Computed values

pristine Ni(111), N atom (in C6H18N3Ti; bonded to 2 C and Ti; one of 2 alike) of the adsorbed product of the step Ti(NMe2)4 → Ti(NMe2)3* + NMe2*, adsorbate coverage of 1.20 per nm²
functional: r2SCAN ΔSCF on r2SCAN+rVV10 geometries
remark: its lab check passed, but had no case like this; the product may have lower forms; the hole is probably overscreened in this small cell
EB(N 1s) (EF = 0, calibrated to one experimental line): 397.86 eV

w-AlN, S–B defect pair (S(N)–B(Al)), q = +1
functional: DFT (r2SCAN)
remark: such values missed their lab check, which had only other elements
initial-state Al 2p core-level binding-energy shift relative to the perfect crystal, averaged over 3 atoms 2.8 Å from the defect center: 0.67 eV
initial-state ΔBE(Al 2p) vs. defect-free crystal (single atom at r = 2.9 Å from defect center): 0.83 eV
Al 2p BE(defective) − BE(pristine), initial state only, 2-atom mean for the lower-valued of 2 kinds of site at 3.1 Å from the defect centre: 0.56 eV
initial-state chemical shift of the aluminum 2p binding energy, referenced to the perfect lattice, for the atom with the higher value of 2 distinct kinds lying 3.1 Å from the centre of the defect: 0.66 eV
initial-state Al 2p core-level binding-energy shift relative to the perfect crystal, averaged over 2 atoms 3.5 Å from the defect center: 0.41 eV
initial-state Al 2p core-level binding-energy shift relative to the perfect crystal, averaged over 2 atoms 3.7 Å from the defect center: 0.36 eV

silicon-rich hydrogenated amorphous silicon nitride (SiN:H) with 13% H (modelled as Si52N56H16), reaction Si-H + NH3 → Si-NH2 + H2 of one molecule with one Si-H bond, at one 1.48 Å bond picked as typical, with the attacked Si bonded to H at 1.48, N at 1.75, N at 1.76 and Si at 2.25 Å, and the leaving H to 1 Si, at the transition state
functional: r2SCAN+rVV10
remark: the glass is a bond-switching model
Bader charge on the attacked Si atom: 1.86 e
Bader charge of the leaving hydrogen: -0.45 e
Bader charge on the N atom of the molecule: -1.53 e
Bader charge on the transferred H atom: 0.35 e

hydroxylated α-Al2O3(0001), with 15.3 bridging OH per nm², reaction O-H* + Ti(OMe)4 → O-Ti(OMe)3* + MeOH (first ligand exchange), 1.37 nm² cell
functional: rev-vdW-DF2//r2SCAN+rVV10
remark: r2SCAN+rVV10 missed its lab check on barriers; a higher saddle may lie on the way
barrier height ΔE‡ referenced to the adsorbed reactant state: 0.61 eV
relative energy of the TS (separated reactants = 0): -0.61 eV
reverse energy barrier from the product state before desorption: 0.77 eV
overall ΔE‡ including the desorption step (greatest rise from any state to any that follows it): 0.75 eV

periodic bulk crystal of AlF₃ (space group R-3c), etch reaction AlF3(s) + 3 H2O(g) → Al(OH)3(g) + 3 HF(g)
functional: rev-vdW-DF2//r2SCAN+rVV10
remark: only r2SCAN+rVV10 has a lab check's verdict
ΔE_overall per atom removed: 4.24 eV

amorphous GaZnO_x (Ga/Zn = 5/1), O atom (bonded to 2 Ga and 1 Zn at 1.84 to 1.95 Å), no defects, quench #4
functional: DFT (r2SCAN)
remark: such values missed their lab check; a learned potential made the glass
¹⁷O QCC (C_Q): 5.65 MHz
quadrupolar asymmetry parameter ηQ: 0.25

InAlP₂ (indium aluminum phosphide) (space group P4̄m2), Re substituting for In, optimal growth conditions for doping, Re at -0.13 eV and In at -0.1 eV on a chemical-potential scale where the pure elements are 0
functional: r2SCAN with HSE06 band edges
remark: an unsure finite-size correction; not checked against measurements
formation energy at the VBM for charge state -3: 10.06 eV

the gas-phase dissociative ionization e⁻ + Rh(iPr-amd)(C2H4) → Rh(C2H4)⁺ + iPr-amd + 2 e⁻, iPr-amd: N,N'-diisopropylacetamidinato
functional: ωB97M-V//ωB97X-D3(BJ)
remark: not checked against measurements
thermochemical threshold Eth(0 K): 10.16 eV

borosilicate glass with 4 B per 15 Si and one extra La atom, Fermi level at the middle of the band gap
functional: PBEsol on r2SCAN geometries
remark: not checked against measurements; the glass is a bond-switching model
minimum-energy charge state q: 1 e

rutile TiO2 (space group P42/mnm), Tc on Ti's site, charge +2, spin 1/2, about C2 symmetry, nucleus: Ti with 6 O at 1.87 to 2.04 Å, 3.04 Å from the atom with the most spin, mean of 2 alike
functional: hybrid DFT (HSE06)
remark: hardly checked against measurements for such a metal
⁴⁷Ti isotropic hyperfine coupling constant: -11.0 MHz
⁴⁷Ti anisotropic hyperfine coupling b (A∥ = a + 2b): -1.10 MHz

W monomer at a close-packed step on Ir(100)
functional: transition-state theory on r2SCAN+rVV10
remark: this method missed its lab check on barriers; the adatom is metastable, as it's lower once it enters or rearranges the surface
Γ_edge per path for hops along the step foot at 25 °C: 7.4e-10 s⁻¹
Γ_edge per path for hops along the step foot at 100 °C: 1.7e-05 s⁻¹
Γ_edge per path for hops along the step foot at 250 °C: 1.6 s⁻¹
Γ_edge per path for hops along the step foot at 400 °C: 930 s⁻¹

interstitial H near the interface of SiO2 on 4H-SiC(11-20), 1.5 Å into the 4H-SiC from interface 1, bonded to 1 C + 1 Si at charge +1, bonded to 2 Si at charge -1
functional: DFT (r2SCAN)
remark: one site in one model; a metastable level in HSE06; the same calculation in HSE06 missed its lab check
thermodynamic charge-state transition energy (+1/0) measured from the valence band top of 4H-SiC: 1.67 eV
thermodynamic charge-state transition energy (0/-1) measured from the valence band top of 4H-SiC: 1.50 eV

baddeleyite-type HfO₂, Zr–S defect pair (Zr(Hf)–S(O)), charge +1, spin 1/2, on the O site with 3 Hf at a mean 2.08 Å, about C1 symmetry, nucleus: O with 3 Hf at 2.16 to 2.27 Å and 1 Zr at 2.23 Å, 2.82 Å from the atom with the most spin
functional: hybrid DFT (HSE06)
remark: this charge is never the stable one
principal component of A(¹⁷O) with the smallest absolute value: -9.78 MHz
¹⁷O A-tensor eigenvalue of intermediate magnitude: -9.83 MHz
¹⁷O A-tensor eigenvalue of largest magnitude: -32.7 MHz
core-polarization contribution to the ¹⁷O isotropic hyperfine coupling constant: 6.22 MHz

(113) twin-boundary diffusion of interstitial B in C54 TiSi₂, axis convention a < b < c (shortest to longest)
functional: DFT (PBEsol)
remark: not checked against measurements
energy barrier to migration along [11̄0]: 1.40 eV
migration energy in the plane, orthogonal to [11̄0]: 1.69 eV
migration barrier along the easiest direction, referenced to bulk: -0.35 eV
migration barrier in the easiest direction minus the bulk's, plus the segregation energy: -1.21 eV

metathesis reaction SnCl₂ + Al(C₂H₅)₃ → Sn(C₂H₅)Cl + Al(C₂H₅)₂Cl in the gas phase
functional: CCSD(T)//ωB97X-D3(BJ)
remark: not checked against measurements
reaction enthalpy ΔHr (298 K): -27.9 kJ mol⁻¹

gas-phase abstraction Ta((CH3)3CN)(N(CH3)2)3 + CH3 → Ta(CH3C(CH2)(CH3)N)(N(CH3)2)3 + CH4
functional: transition-state theory with Eckart tunneling on PW6B95-D3(BJ)//ωB97X-D3(BJ)
remark: not checked against measurements
log10 k_HPL at 100 °C (k in cm³/molecule/s): -18.3
log10 k_HPL at 200 °C (k in cm³/molecule/s): -17.3
log10 k_HPL at 300 °C (k in cm³/molecule/s): -16.6
log10 k_HPL at 400 °C (k in cm³/molecule/s): -16.0

fluorinated rutile SnO₂(110) slab with 9.3 surface F per nm², reaction Sn* + 4 F* + 2 pyridine(g) → Sn vacancy + SnF4(py)2(g) (py = pyridine) at a top Sn atom (originally bonded to 5 O and 1 F), 1.29 nm² supercell
functional: r2SCAN+rVV10
remark: not checked against measurements; sensitive to the slab's thickness
ΔE_overall per atom removed: 3.19 eV

In-Ga-Zn oxide (amorphous, 2:1:3 metal atomic ratio), Zn atom (bonded to 4 O at 1.92 to 2.08 Å), no defects, quench #4
functional: HSE06 on r2SCAN geometries
remark: such values missed their lab check; a learned potential made the glass
⁶⁷Zn quadrupolar coupling constant C_Q: 20.7 MHz

polar orthorhombic (Pca21) ZrO2 with Lu on 6.25% of the cation sites and compensating vacancies on 1.56% of the O sites, (001) film at 0% biaxial strain, one quasi-random Zr30Lu2O63 cell, lowest unconstrained path found for polarization reversal in 32 formula units
functional: r2SCAN+rVV10
remark: not checked against measurements
energy barrier for polarization reversal: 28.3 meV per formula unit

unmodified β-Ga₂O₃(010) surface, ligand transfer O* + Htfac → O-H* + tfac* (tfac = trifluoroacetylacetonate), which hands tfac to a top Ga atom (originally bonded to 3 O), 1.37 nm² supercell
functional: r2SCAN+rVV10
remark: the surface is metastable, as it has a lower form
zero-point energy change upon adsorption prior to reaction: 0.05 eV
zero-point vibrational energy correction to the reaction energy, separated reactants to product: 0.04 eV

one Zn adatom at the triangular-microfaceted B step of the Cu(111) surface
functional: DFT (PBEsol)
remark: the same calculation in r2SCAN+rVV10 missed its lab check on barriers
upper-terrace diffusion barrier (hopping): 0.053 eV
migration barrier along the step bottom, by hopping: 0.303 eV
activation energy for hopping down over the step edge, starting at the upper edge: 0.279 eV
saddle-point energy for hopping down the step relative to the terrace-diffusion saddle point: 0.215 eV
energy barrier for an adatom at the upper step edge to descend by exchange with a step-edge atom: 0.216 eV
Ehrlich–Schwoebel barrier for exchange (step-descent saddle energy minus terrace saddle energy): 0.152 eV

reaction Mo(NH3)Cp2* → MoCp2* + NH3* on Mo/N-terminated β-Mo2N(001)
functional: harmonic transition-state theory on rev-vdW-DF2
remark: this method missed its lab check on barriers; an adsorbate's ring lies on the surface, and has nearly left its metal; the program warned about an electronic state; the barrier may be far too high, as the path may not begin at the reactant's lowest pose
common logarithm of the rate constant of the back reaction in s⁻¹ per site, at 300 °C and unit coverages: 1.0

amorphous InZnO_x (In/Zn = 2/1), H atom (of a hydroxyl; nearest O at 0.974 and 1.84 Å; its O has Zn at 1.91 Å (which has 4 O), In at 2.29 Å (6 O)) at an O vacancy holding two H (charge +2; as one H on metal and a hydroxyl; the missing O was bonded to 4 In; nearest metals In at 2.1 Å, In at 2.3 Å, In at 2.3 Å, In at 2.7 Å and Zn at 3.7 Å)
functional: HSE06 on r2SCAN geometries
remark: such values missed their lab check, which had only other elements; a learned potential made the glass
²H C_Q: 0.262 MHz
quadrupolar asymmetry parameter ηQ: 0.08

amorphous InGaZnO4 of low density (5.53 g/cm³), metal atom (of those within 4 Å) whose 1s level changes most at interstitial H (charge +1)
functional: HSE06 ΔSCF on r2SCAN geometries
remark: not checked against measurements; a learned potential made the glass; without the cell's charged background, about 0.2 eV higher per unit of positive charge; some sites aren't minima in HSE06; some sites include a lasting rearrangement of the glass
Zn 2p BE shift vs. the defect-free film's Zn mean (average of 13 Zn sites): 0.35 eV
Zn 2p XPS binding-energy shift from the element's average in the defect-free film (lowest of 13 sites occupied by Zn): -0.26 eV
highest zinc 2p binding-energy shift among the 13 sites occupied by zinc, with that element's mean in the defect-free film taken as zero: 0.68 eV

amorphous-phase CaMgSi₂O₆, reaction Ca-O + H2 → Ca-H + H-O of one molecule with one Ca-O bond, minimum over the sampled bonds of this type
functional: rev-vdW-DF2 on r2SCAN+rVV10 geometries
remark: barely checked against measurements; a learned potential made the glass; probably about 0.2 eV too low, to judge by coupled cluster on molecules; the search is unsure in glasses with a metal; the attacked bond doesn't fully break
transition-state energy relative to the gas-phase molecule and pristine glass: 0.99 eV

pristine Co(0001), surface Co atom (bonded to 9 Co, and to O and C of the adsorbate; 0.1 Å above the adsorbate-free surface's top heavy atom) beside the adsorbed product of the step W(CO)5* → W(CO)4* + CO* (earlier: W(CO)6 dissociates at its bond to CO), adsorbate coverage of 1.19 per nm²
functional: RPBE ΔSCF on r2SCAN+rVV10 geometries
remark: its lab check passed, but had no case like this; its calibration, in a metal, may not carry over; the product may have lower forms; about the mean of a spin-split line
EB(Co 2p3/2) (EF = 0, calibrated to one experimental line): 778.12 eV

wurtzite AlN alloyed with Fe at 16.7% of the cation sites, zero external stress, single Al₄₀Fe₈N₄₈ SQS cell, lowest-lying free (unconstrained) switching path found, 48-f.u. cell
functional: r2SCAN+rVV10
remark: an electronic state is unsure
saddle-point volume per cation site: 21.62 Å³
c/a ratio at the transition state: 1.615
calculated band gap (at the transition state): 0.8 eV

interstitial-type C defect near the boundary of non-crystalline SiO₂ on non-crystalline InGaZnO₄, interface 2, 1.4 Å into a-InGaZnO₄, charge +2: bonded to 1 Ga + 2 O, charge 0: bonded to 2 O + 1 Zn
functional: TASK
remark: one site in one model; a metastable level in HSE06; the glass itself may hold the carrier; includes a wider rearrangement of the stack; the defect moves or rebonds away from this site; not converged with the cell's size; the same calculation in HSE06 missed its lab check
(+1/0) charge transition level above the a-InGaZnO₄ VBM: 0.58 eV

HfZrO₄ (hafnium zirconium oxide) (space group Cmmm), Ca substituting for Zr
functional: r2SCAN with HSE06 band edges + a polaron self-interaction correction
no-phonon line energy for electron trapping by the defect in charge state -1: 4.48 eV
Franck-Condon shift dFC for capture of an electron by a center of charge -1: 1.32 eV
average phonon energy for electron capture in charge state -1: 50 meV
lower bound on the electron–phonon coupling strength (Huang–Rhys S) for electron capture at defect charge -1: 26.4
classical barrier for nonradiative electron capture in the -1 charge state: 1.88 eV
emission linewidth at 300 K for electron capture by the -1 charge state: 0.70 eV

NiSi (nickel silicide) (space group Pnma), structure type MnP, lattice parameters b < a < c, loaded normal to (001) under uniaxial strain conditions, zero lateral strain
functional: RPBE
remark: not well converged with the k-mesh, so an early peak may not be real; past the first instability in r2SCAN
tensile Cauchy stress σ at a strain of 22.5%: 20.2 GPa
tensile Cauchy stress σ at a strain of 23.2%: 20.4 GPa
tensile Cauchy stress σ at a strain of 24%: 20.8 GPa
tensile Cauchy stress σ at a strain of 27%: 23.1 GPa
tensile Cauchy stress σ at a strain of 27.8%: 23.6 GPa
tensile Cauchy stress σ at a strain of 28.5%: 24.1 GPa

Al3Hf (space group I4/mmm), free-standing 1.15 nm diameter [100] nanowire, D022 structure, 24 atoms per repeat, as Al18Hf6
functional: PBEsol on rescaled r2SCAN geometries
remark: partly reconstructed from the ideal cut
N(EF): 0.566 states/(eV atom)

parallel-stacked bilayer GaS in the AbbA BccB configuration, at 8 GPa vertical pressure, sites listed from the bottom up, capitals for anions
functional: DFT-LDA
remark: not checked against measurements
VBM relative to the vacuum level above: -5.655 eV
conduction band edge with respect to the vacuum level above the slab: -4.182 eV